Calculated properties

O-deficient site (V_O) with added N close to the a-HfO2/a-In3GaZn2O8 interface, z = 6.4 Å into amorphous In3GaZn2O8, with z = 0 at interface 1
functional: DFT-HSE06
remark: one site in one model; a lower structure may be missing; the defect moves or rebonds away from this site; includes a wider rearrangement of the stack; its depth differs with its charge; not checked against measurements
reaction energy of passivation with N2 as the atomic reservoir, E_F at midgap of amorphous In3GaZn2O8 (negative if exothermic): 2.85 eV
passivation reaction energy at the midgap Fermi level of amorphous In3GaZn2O8, NH3 consumed and 3/2 H2 formed (negative if exothermic): 3.96 eV

VC [No. 225], O trapped at a vacancy of C
functional: r2SCAN+rVV10 on rescaled r2SCAN geometries
remark: not checked against measurements; run without spin, though r2SCAN would give the crystal moments
log10 of the vacancy-to-host-atom ratio at which half of the oxygen is trapped at 100 °C: -42.8
log10 of the vacancy-to-host-atom ratio at which half of the oxygen is trapped at 400 °C: -23.4
log10 of the vacancy-to-host-atom ratio at which half of the oxygen is trapped at 800 °C: -14.5

lone Ge ad-atom on Ta(110)
functional: RPBE
remark: not checked against measurements
adsorption energy referenced to the isolated gas-phase atom (negative if bound): -4.344 eV

alpha-Al2O3 [R-3c], Ca on Al's site next to Si on Al's site, in its lowest form at each charge
functional: DFT-r2SCAN
remark: not checked against measurements
defect relaxation volume in charge state +1 at E_F = E_VBM: 9.3 Å3
Ω_rel for q = +1 with E_F at the conduction-band minimum: 17.2 Å3

In interstitial in a-HfO2, defect charge 0, energetically preferred site of each cell, arithmetic mean over cells
functional: PBEsol on r2SCAN geometries
remark: not checked against measurements; a learned potential made the glass; charge or spin leaves the guest in some cells
solution energy with bulk indium as the reference state: 2.31 eV
insertion energy relative to an isolated In atom: -0.41 eV

O vacancy near the a-Al2O3/monolayer-WSe2 interface, 4.8 Å from interface 1 in a-Al2O3, coordinated by 3 Al
functional: HSE06+D3(BJ)
remark: one site in one model
total spin magnetization in charge state 0: 0.00 μ_B
d_min(Al–Al) across the vacancy, q = 0: 2.70 Å

loss of one H atom from adsorbed CH2CCH to the Al/Ru-terminated RuAl(110) surface, leaving CHCCH* and H*
functional: harmonic transition-state theory on optB88-vdW//rev-vdW-DF2
remark: the same calculation in rev-vdW-DF2 missed its lab check on barriers
log10 of the rate constant of the forward reaction in s⁻¹ at 200 °C: 5.9
log10 of the rate constant of the forward reaction in s⁻¹ at 300 °C: 7.1
log10 of the rate constant of the forward reaction in s⁻¹ at 400 °C: 8.0
log10(k_rev/s⁻¹) at 300 °C, per site at unit coverages: 8.1

3C-SiC [No. 216], C_{i} center, total spin moment of 0 μB in the +2 charge state and 1 μB in the +1 charge state
functional: DFT-r2SCAN
generalized coordinate change ΔQ, charge states +2/+1: 1.03 amu^½ Å
maximum atomic displacement between charge states +2 and +1: 0.07 Å

Al4Sb3As [No. 215], Er_{Al} center, alloy with an ordered atomic arrangement
functional: r2SCAN+rVV10
Bader charge of the Er atom in charge state 0: 1.65 e

amorphous Ga-Zn-O with Ga:Zn = 1:1, Ga atom (bonded to 4 O; 3.10 Å from the defect) at interstitial H (charge -1; as a hydroxyl; nearest metals Zn at 2.2 Å, Zn at 2.5 Å, Ga at 2.7 Å, Ga at 2.8 Å and Ga at 3.0 Å)
functional: HSE06 on r2SCAN geometries
remark: such values missed their lab check; a learned potential made the glass; metals trap two of the electrons
⁷¹Ga quadrupole coupling C_Q (eQV_zz/h): 34.6 MHz

Cl-substituted α-MoO3(010) (initially bare, 1.5 O replaced per nm², 2 Cl per replaced O), reaction O(surface) + 2 HCl(g) → 2 Cl(surface) + H2O(g), 1.29 nm² surface cell
functional: r2SCAN+rVV10
remark: not checked against measurements; a rebuilt layer, which a real surface needn't reach; the slab may be too thin
integral reaction energy at this coverage, averaged from zero coverage: 0.28 eV
average reaction energy from 0.8 per nm² to this coverage: 0.02 eV

PtAl2 [No. 225], fluorite-type structure, uniaxial strain normal to (111), lateral lattice fixed
functional: DFT-r2SCAN
effective elastic modulus of the slowest sound wave at tensile strain ε = 18%: 11.1 GPa

Si2N2O [Cmc21], N on O's site next to N on O's site, charge +1, spin 1/2, about Cs symmetry, nucleus: Si with 4 N at 1.69 to 1.84 Å, 1.84 Å from the atom with the most spin, mean of 2 alike
functional: DD-PBE0 on HSE06 geometries
site spin magnetisation (Voronoi-cell integration): 0.004 electrons

RuTi [Pm-3m], Pd migration by the vacancy mechanism, on Ru's site, paired with a vacancy of Ru
functional: RPBE on r2SCAN geometries
remark: the same calculation in r2SCAN missed its lab check; an upper bound
activation energy of diffusion at a fixed vacancy concentration: 3.64 eV

one V atom on free-standing pristine monolayer 1T-SnS2
functional: r2SCAN+rVV10
remark: this method missed its lab check; may not be converged; a lower state that displaces an atom of the sheet isn't counted
depth of the deepest binding site below the free-atom energy (positive if bound): 4.51 eV
lowest-energy-site energy with respect to bulk vanadium: 0.40 eV

m-HfO2(-111) (bare, then O exchanged for 2 F, 1.5/nm²), recoil ejection of HfF from the surface, 25.41 eV recoil along the outward surface normal applied to HfF as a unit, bridging ligands included, 6 Hf-O and 1 F-Hf surface bonds, Hf 1.93 Å beneath the topmost atom, 1.31 nm² supercell, T = 0 K, single MD trajectory, fragment taken as the kicked atoms with any ligands carried along, less any that detached
functional: r2SCAN molecular dynamics
force opposing the fragment's departure at 231.02 fs: -1.43 eV/Å

Ru(C5H5)2 adsorbed on the clean Pd(111) surface, molecular adsorption, coverage 0.95 nm⁻²
functional: rev-vdW-DF2
remark: the same calculation in r2SCAN+rVV10 missed its lab check; partly dissociated, with a bond stretched by over 18%
adsorbate binding energy E_b (more negative = stronger binding): -1.35 eV

beta-Si3N4, Hf_{Si}–Hf_{Si}, charge 0, atom: Hf with 5 N at 1.98 to 2.87 Å, part of the defect
functional: DFT-r2SCAN
QTAIM atomic charge of Hf in the ground state: 2.30 e

the aqueous conversion of [Fe(C2H8N2)2(H2O)2]²⁺ (octahedral, quintet, ligand bound by 4 amine N) to [Fe(C2H8N2)2(H2O)2]²⁺ (octahedral, singlet, ligand bound by 4 amine N), ligand, in any protonation state: ethylenediamine
functional: ωB97M-V/SMD//B3LYP-D4 with 12 explicit outer waters and a learned potential's vibrations
remark: not checked against measurements; unsure by about 10 kJ/mol
ΔG° at 25 °C: 25.0 kJ/mol

amorphous In-Ga oxide (In:Ga = 3:1), H atom (of a hydroxyl; nearest O at 0.979 and 1.89 Å; its O has Ga at 2.00 Å (which has 6 O), In at 2.14 Å (6 O)) at interstitial H (charge +1; as a hydroxyl; nearest metals Ga at 2.5 Å, In at 2.5 Å, Ga at 2.7 Å, In at 2.7 Å and Ga at 3.0 Å)
functional: DFT-r2SCAN
remark: such values missed their lab check, which had only other elements; a learned potential made the glass; includes a lasting rearrangement of the glass
²H quadrupole coupling constant C_Q: 0.249 MHz
η (EFG): 0.10

adsorbate-free Ge(100) with buckled Ge-Ge dimers in a p(2×2) arrangement, surface Ge atom (bonded to 3 Ge, and to I of the adsorbate; 0.5 Å below the adsorbate-free surface's top heavy atom) beside reacted HI (split into I (on Ge) and H (on Ge)), θ = 0.78 nm⁻²
functional: r2SCAN+rVV10
remark: other products may be lower
d_min(Ge–Ge): 2.46 Å
length of the longest germanium–germanium bond: 2.51 Å
surface–adsorbate Ge–I bond length: 2.56 Å

amorphous In-Ga oxide (In:Ga = 1:5), In atom (bonded to 6 O at 2.08 to 2.33 Å), defect-free, quenched sample 5
functional: HSE06 on r2SCAN geometries
remark: such values missed their lab check, which had only other elements; a learned potential made the glass
nuclear quadrupole interaction constant C_Q(¹¹⁵In): -170 MHz

gaseous Ga(GeH3)Cl2, name: dichloro(germyl)gallium
functional: G0W0@ωB97X-D3(BJ)//ωB97X-D3(BJ)
binding energy of the occupied level numbered 1 from the HOMO, degenerate sets counted once: 10.6 eV

rock salt ZnO with Na on 4.17% of the cation sites and Y on 4.17% of the cation sites, stress-free, one quasi-random Zn44Na2Y2O48 cell
functional: DFT (LDA)
remark: the same calculation in r2SCAN+rVV10 missed its lab check
energy difference from the wurtzite phase, E − E_wurtzite: 155.6 meV per formula unit